[GGA-PBE] β-NaFeO2-type ZnGeN₂, +2.4% biaxial strain in the (001) plane, other dimensions held (remark: doubtful): E_strained − E_unstrained = 15.67 meV atom⁻¹
[GGA-PBEsol] Au₅Ag (P2/m, #10), +2.4% biaxial strain in the (001) plane, other dimensions held (remark: doubtful): E_strained − E_unstrained = 22.69 meV atom⁻¹
[GGA-PBEsol] Li₂NbBiO₆ (R3, #146), +3.6% biaxial strain in the (0001) plane: E_strained − E_unstrained = 15.96 meV atom⁻¹, mean in-plane stress σ∥ (positive = tensile) = 6.062 GPa
[GGA-PBEsol] R8 Si (R-3), -2% biaxial strain in the (0001) plane: E_strained − E_unstrained = 8.785 meV atom⁻¹, mean in-plane stress σ∥ (positive = tensile) = -4.030 GPa
[SevenNet-0 (machine-learned potential)] TiMo3CN3 (P3m1), -2.25% biaxial strain in the (11-20) plane, other dimensions held: E_strained − E_unstrained = 25.56 meV atom⁻¹, mean in-plane stress σ∥ (positive = tensile) = -18.45 GPa
[PET-OMAD-S+D3(BJ) (machine-learned potential)] ordered In₀.₇₅Ga₀.₂₅Se (P3m1, #156), -2% biaxial strain in the (0001) plane: E_strained − E_unstrained = 6.127 meV atom⁻¹, mean in-plane stress σ∥ (positive = tensile) = -1.926 GPa
[PET-OMat-S (machine-learned potential)] MgLuIn₃Tl₃ (P4̄m2, #115), -0.5% biaxial strain in the (001) plane: E_strained − E_unstrained = 0.263 meV atom⁻¹, mean in-plane stress σ∥ (positive = tensile) = -0.337 GPa
[MACE-MPA-0 (machine-learned potential)] MgGeN₂ (R3m, #160), +1.5% biaxial strain in the (0001) plane: E_strained − E_unstrained = 5.040 meV atom⁻¹, mean in-plane stress σ∥ (positive = tensile) = 4.192 GPa
[rev-vdW-DF2] MoSeTe (P6̄m2, #187), +1.5% biaxial strain in the (0001) plane: E_strained − E_unstrained = 5.380 meV atom⁻¹, mean in-plane stress σ∥ (positive = tensile) = 2.525 GPa
[CHGNet 0.3.0 (machine-learned potential)] BaZnOS (Cmcm, #63), +2.4% biaxial strain in the (100) plane: E_strained − E_unstrained = 4.783 meV atom⁻¹, mean in-plane stress σ∥ (positive = tensile) = 1.530 GPa
[MACE-MPA-0+D3(BJ) (machine-learned potential)] CuAgAl₂Se₄ (I4̄, #82), +1% biaxial strain in the (001) plane: E_strained − E_unstrained = 0.723 meV atom⁻¹, mean in-plane stress σ∥ (positive = tensile) = 0.493 GPa
[GGA-PBEsol] Sc₅GaN₆ (P4/mmm, #123), +1% biaxial strain in the (001) plane: E_strained − E_unstrained = 2.740 meV atom⁻¹, mean in-plane stress σ∥ (positive = tensile) = 4.084 GPa
[PET-OMAD-S (machine-learned potential)] rhombohedral LiNbO₃ (R3c, #161), +2.4% biaxial strain in the (10-10) plane, other dimensions held: E_strained − E_unstrained = 9.807 meV atom⁻¹, mean in-plane stress σ∥ (positive = tensile) = 5.776 GPa
[DFT-LDA] AlBN2 (P3m1), -2.4% biaxial strain in the (0001) plane: E_strained − E_unstrained = 18.42 meV atom⁻¹, mean in-plane stress σ∥ (positive = tensile) = -16.11 GPa
[GGA-PBEsol] orthorhombic KNbO₃, -1% biaxial strain in the (100) plane: E_strained − E_unstrained = 2.325 meV atom⁻¹, mean in-plane stress σ∥ (positive = tensile) = -2.737 GPa
[GGA-PBEsol] ordered Ga₀.₅Al₀.₅P (P3m1, #156), -3% uniaxial strain along [11-20], other dimensions held: E_strained − E_unstrained = 9.297 meV atom⁻¹, σ (uniaxial, tension positive) = -5.003 GPa
[PBE+D3] SnSSe (P2/m, #10), +2% uniaxial strain along [001]: E_strained − E_unstrained = 2.945 meV atom⁻¹, σ (uniaxial, tension positive) = 1.890 GPa
[MACE-MPA-0 (machine-learned potential)] Ti₂IrPtSi₄ (Pm, #6), +0.75% shear strain between [010] and [100]: E_strained − E_unstrained = 0.093 meV atom⁻¹, τ = 0.283 GPa
[GGA-PBEsol] ordered Cd₀.₅Hg₀.₅S₀.₂₅Te₀.₇₅ (Pm, #6), +2.4% biaxial strain in the (100) plane, other dimensions held: E_strained − E_unstrained = 10.44 meV atom⁻¹, mean in-plane stress σ∥ (positive = tensile) = 2.049 GPa
[MACE-MPA-0+D3(BJ) (machine-learned potential)] Cs3ZnCl5 (I4/mcm), +3% uniaxial strain along [110], other dimensions held: E_strained − E_unstrained = 1.838 meV atom⁻¹, σ (uniaxial, tension positive) = 0.544 GPa
[rigid-ion Morse (force field)] GeSi3O8 (C2/m), +0.75% biaxial strain in the (010) plane: E_strained − E_unstrained = 1.226 meV atom⁻¹, mean in-plane stress σ∥ (positive = tensile) = 2.955 GPa
[SevenNet-0 (machine-learned potential)] NaCo₅O₃F₅ (Cm, #8), +3% uniaxial strain along [010] (remark: not the ground state): E_strained − E_unstrained = 2.198 meV atom⁻¹, σ (uniaxial, tension positive) = 1.947 GPa
[GGA-PBE] Au4PbBi (F-43m), -1.6% biaxial strain in the (001) plane (remark: doubtful): E_strained − E_unstrained = 1.169 meV atom⁻¹
[Stillinger-Weber (force field)] ordered WSe₁.₅S₀.₅, nanosheet, +2% biaxial strain in its plane: E_strained − E_unstrained = 11.22 meV atom⁻¹, average in-plane stress σ2D (+ tensile, − compressive) = 2.828 N/m
[PET-OMat-S (machine-learned potential)] TiSnS₄ (Pc, #7), +1.2% biaxial strain in the (001) plane (remark: doubtful: it relaxed to a cell whose proportions differ from the given one's by over 8%): E_strained − E_unstrained = 0.979 meV atom⁻¹, mean in-plane stress σ∥ (positive = tensile) = 0.559 GPa
[MACE-MPA-0 (machine-learned potential)] FeRu (P4/nmm, #129), +3% biaxial strain in the (001) plane, other dimensions held: E_strained − E_unstrained = 30.66 meV atom⁻¹, mean in-plane stress σ∥ (positive = tensile) = 12.02 GPa
[GFN1-xTB (tight binding)] In3GaAl2P6 (P3m1), +1.12% shear strain between [11-20] and [0001]: E_strained − E_unstrained = 0.252 meV atom⁻¹, τ = 0.300 GPa
[CHGNet 0.3.0+D3(BJ) (machine-learned potential)] TiF₂Cl₂ (Cmmm, #65), -1% biaxial strain in the (010) plane: E_strained − E_unstrained = 2.125 meV atom⁻¹, mean in-plane stress σ∥ (positive = tensile) = -1.662 GPa
[PET-OMat-S (machine-learned potential)] TiV₂NbO₈ (Cmm2, #35), -2% uniaxial strain along [001]: E_strained − E_unstrained = 3.448 meV atom⁻¹, σ (uniaxial, tension positive) = -5.112 GPa
[GFN1-xTB (tight binding)] CdZnGa4O8 (F-43m), -1.2% biaxial strain in the (110) plane: E_strained − E_unstrained = 1.497 meV atom⁻¹, mean in-plane stress σ∥ (positive = tensile) = -1.709 GPa
[PBE+D3(BJ)] ZrSn₃S₈ (C2/m, #12), +1% uniaxial strain along [010]: E_strained − E_unstrained = 0.809 meV atom⁻¹, σ (uniaxial, tension positive) = 1.171 GPa
[GGA-PBEsol] RuFe₂Ni (P4/mmm, #123), +3% uniaxial strain along [001], other dimensions held (remark: doubtful): E_strained − E_unstrained = 9.769 meV atom⁻¹